First-principles data

1. BiAuBaSe3(001) surface [P21/m], 9.1 Å film: vdW-DF-cx ionization energy 5.13 eV